Simulation summary

With r2SCAN, we obtain for cubic InP [F4̄3m] (stretched along [221], otherwise unconstrained) (remark: this method missed its lab check) an ideal tensile strength (first peak of the true stress) of 12.2 GPa and a ratio of the ideal strength to the Young's modulus of 0.119.
Calculations on an O atom (bonded to 1 In and 2 Ga; 2.24 Å from the defect) at interstitial H (charge -1; as a hydroxyl; nearest metals Ga at 2.5 Å, Zn at 2.7 Å, In at 2.8 Å, Ga at 3.4 Å and Zn at 3.6 Å) in amorphous In-Ga-Zn oxide (In:Ga:Zn = 1:1:4) with r2SCAN (remark: such values missed their lab check; a learned potential made the glass; metals trap two of the electrons, and in HSE06 such forms are almost never as stable as charge +1; includes a lasting rearrangement of the glass) yield a quadrupole coupling C_Q of ¹⁷O of 4.19 MHz and a field-gradient asymmetry η of 0.68.
With PBEsol + Kubo-Greenwood, we obtain for random vacancies on the N sublattice of tetragonal W₂N [I4₁/amd] (mean over directions with stationary atoms, defect-to-lattice-site ratio 6.2:100, or 19% of the nitrogen positions) (remark: not checked against measurements) a residual resistivity of 66.6 μΩ cm and a residual resistivity per defect concentration of 11 μΩ cm per % of sites.
With DD-PBE0 on HSE06 geometries, we obtain for a vacancy of Si in ZrSiO4 [I41/amd] (charge -1, spin 1/2, about C1 symmetry, nucleus: O with 1 Si at 1.63 Å and 2 Zr at 2.17 to 2.23 Å, 2.67 Å from the atom with the most spin) (remark: the state is in doubt) an isotropic ¹⁷O hyperfine coupling a of -6.66 MHz, an axial ¹⁷O hyperfine coupling b (A∥ = a + 2b) of -3.21 MHz, a quadrupole coupling eQVzz/h of ¹⁷O of -2.58 MHz and a net spin on the atom (in its Voronoi cell) of 0.016 electrons.
With PBE0-D3(BJ)//ωB97X-D3(BJ), we obtain for the vapor-phase elimination of atomic Cl from PtOCl to give PtO (remark: not checked against measurements; a ground state's spin is unsure) a bond dissociation energy at 0 K of 3.38 eV.
With PBEsol ΔSCF on r2SCAN+rVV10 geometries, we obtain for an N atom (bonded to 2 C and Zr, and to Al of the surface) of intact adsorbed ZrCp(NMe2)3 on clean (110)-oriented RuAl surface (adsorbed at an areal density of 1.00/nm²) (remark: not checked against measurements) a core-level N 1s binding-energy shift (relative to N bonded to 2 C and Zr in gaseous ZrCp(NMe2)3, after adding the adsorbate-free surface's work function) of 0.24 eV.
With PBEsol, we obtain for tetragonal Nb₅Ni₄P₄ [I4/m] (r²SCAN geometry) a mean Fermi velocity of 2.65 ×10⁵ m/s.
With r2SCAN on HSE06 geometries, we obtain for a vacancy of Al in θ-Al2O3 [C2/m] (charge -1, spin 1, on the Al site with 4 O at a mean 1.77 Å, about C2h symmetry, nucleus: Al with 4 O at 1.75 to 1.80 Å, 4.33 Å from the atom with the most spin, mean of 4 alike) a quadrupole coupling eQVzz/h of ²⁷Al of 5.36 MHz and a net spin on the atom (in its Voronoi cell) of 0.000 electrons.
Calculations on gaseous AlMe3(OH2)⁺ (doublet, cation of: aquatrimethylaluminium) with ωB97X-D3(BJ) yield a shortest Al-C distance (center to ligand) of 1.928 Å, a longest Al-C distance (center to ligand) of 2.326 Å, a Al-O distance of 1.931 Å, a smallest C-Al-C angle of 100 degrees, a largest C-Al-C angle of 141 degrees and a smallest C-Al-O angle of 99 degrees.
Calculations on an isolated He⁰–Lu⁰ atom pair (lowest-energy electronic solution found, vs. two non-interacting atoms) with scalar-relativistic ωB97M-V (remark: not checked against measurements) yield an interaction energy (0.35 Å apart) of 649.4 eV, an interaction energy (0.4 Å apart) of 458.5 eV, an interaction energy (0.45 Å apart) of 330.9 eV, an interaction energy (0.5 Å apart) of 242.7 eV, an interaction energy (0.6 Å apart) of 136.9 eV and an interaction energy (0.7 Å apart) of 82.30 eV.
Calculations on tetragonal ZrO₂ (P42/nmc) whose O sites are 3.12% vacant, uncompensated (lattice-matched to the (111) plane of the polar phase at +2% biaxial strain, in its own lowest-energy orientation, Zr₃₂O₆₂ supercell) with LDA (remark: the same calculation in r2SCAN+rVV10 missed its lab check; functionals disagree widely) yield a mean static permittivity (at fixed strain) of 48.5, a static permittivity normal to the film (at fixed strain, with its fourfold axis at about 55° to the film's normal) of 31.0, a lowest principal static permittivity (at fixed strain) of 19.6, a middle principal static permittivity (at fixed strain) of 41.2 and a highest principal static permittivity (at fixed strain) of 84.9.
Calculations on the reaction Cl* + Si2H6 → SiH3* + SiH3Cl on Si(100)-(2×1):Cl with one Cl per dimer atom (1.18 nm² supercell) with rev-vdW-DF2//r2SCAN+rVV10 (remark: r2SCAN+rVV10 missed its lab check on barriers; a higher saddle may lie on the way; the saddle covers only part of the step) yield a transition-state energy (relative to the separated reactants) of 2.03 eV.
Calculations on the anti-phase boundary on the (110) plane in cubic ZnTe [F4̄3m] (after in-plane translation away from the ideal configuration, under 2% in-plane biaxial compression) with PBEsol on r2SCAN geometries (remark: not checked against measurements) yield a fault energy of 1131 mJ/m².
Calculations on an adlayer of Cp on Rh(111) (surface cell area 1.01 nm²) with optB88-vdW//rev-vdW-DF2 (remark: not checked against measurements) yield a mean formation energy per adsorbate (1.0 per nm², against CH4(g) and H2(g)) of 3.69 eV, a mean formation energy per adsorbate (2.0 per nm², against CH4(g) and H2(g)) of 3.80 eV, a mean formation energy per adsorbate (3.0 per nm², against CH4(g) and H2(g)) of 3.96 eV and a mean formation energy per adsorbate (4.0 per nm², against CH4(g) and H2(g)) of 4.40 eV.
Calculations on the surface reaction PF(ads) → F(ads) + P(ads) on Co(0001) with optB88-vdW//rev-vdW-DF2 (remark: not checked against measurements) yield a reaction energy (each species adsorbed separately) of -0.20 eV.
Calculations on polar orthorhombic ZrO₂ (space group 29) with cation-site Sr at 3.12% and compensating O vacancies on 1.56% of the O sublattice ((001) layer strained biaxially by -1%, random alloy modelled by a single Zr₃₁SrO₆₃ SQS, no domain walls, long axis as 1 and polarization direction as 3, fluorite taken as the nonpolar reference) with LDA (remark: not checked against measurements) yield a piezoelectric constant d33,f of a clamped film (along its normal) of -4.08 pm/V.